DFT results

compound & space group & case & theory & remark & result & experiment \\
\hline
ScVC2 & R-3m & (10-10) surface, 5.3 Å film & DFT-PBE & - & surface energy 2.8 J m-2 & - \\
RhNiAl$_{2}$ & P4/mmm, tetragonal & - & DFT-PBE & - & cell volume per atom 13 Å³/atom & - \\
rock salt SnAs & - & substitutional germanium impurity at the arsenic site (Ge$_{As}$), 1/16 substitution & DFT-r2SCAN & doubtful: it includes the strain energy of another functional's geometry & substitution energy 0.6 eV & - \\
TaNbN2 & P-6m2 & (11-20) surface, 4.4 Å film & DFT-PBEsol & - & surface energy 2.8 J m-2 & - \\
Cr3Si-type Mo$_{3}$Os & - & neutral antisite osmium on the molybdenum sublattice (Os$_{Mo}$), 32-atom simulation cell, Mo-rich chemical potentials & DFT-PBEsol & - & ΔE$_{f}$ 0.3 eV & - \\
ordered W$_{0.5}$Mo$_{0.5}$(100) surface & Cmmm, orthorhombic & film thickness 7.9 Å & DFT-PBEsol & doubtful: it includes the strain energy of another functional's geometry & surface energy 4.1 J m-2 & - \\
RbPbI$_{3}$(010) surface & Pnma, orthorhombic & film thickness 7.1 Å & DFT-PBEsol & - & electron affinity 3.5 eV & - \\
SnBiSbS$_{4}$ & R3m, rhombohedral & freestanding sheet, thickness 1 layer & rVV10 & doubtful & ionization potential 6.1 eV & - \\
potarite (PdHg) & P4/mmm, tetragonal & substitutional indium impurity at the mercury site (In$_{Hg}$), 1/16 substitution & DFT-PBE & doubtful & substitution energy -0.6 eV & - \\
NiFe(100) surface & Pmmn, orthorhombic & film thickness 5.0 Å & DFT-PBEsol & - & DOS within ~0.2 eV of E$_{F}$ 1.231 states/eV per atom; spin polarization near the Fermi level -69.58 %; largest atomic spin magnetic moment 2.953 μ_B & - \\
Sb$_{2}$SeTe$_{2}$ & R3m, rhombohedral & freestanding sheet, thickness 1 layer & r2SCAN+D3(BJ) & doubtful & ionization potential 5.6 eV & - \\
InSi$_{2}$TaO$_{8}$ & I-4m2, tetragonal & - & DFT-PBE & - & a 6.596 angstrom; cell length c 6.020 angstrom & - \\
NbWS$_{4}$ & P-6m2, hexagonal & neutral antisite tungsten on the niobium sublattice (W$_{Nb}$), relative to the pure elements, supercell of 24 atoms & PET-OMAD-S (machine-learned potential) & doubtful: it includes the strain energy of another functional's geometry & ΔE$_{f}$ 0.5 eV & - \\
alpha-ZrNBr & - & - & PBE+D3(BJ) & - & harmonic mean of the directional hole effective masses 0.704 m0 & - \\
β-Si3N4 & P63/m & - & r2SCAN+D3(BJ) & - & computed VBM–CBM gap 4.9 eV & Si3N4 (amorphous): band gap 5.0 eV (298 K) \\
W2Mo2Se7Te & Pm & - & MACE-MPA-0+D3(BJ) (machine-learned potential) & - & formation energy per atom -0.6 eV atom⁻¹ & - \\